ordered GeS0.25Se0.25Te0.5 (R3m), -1.5% biaxial strain parallel to (0001), zero out-of-plane strain by rev-vdW-DF2 => strain energy 4.403 meV per atom, average in-plane stress (σxx + σyy)/2 (tensile > 0) -1.903 GPa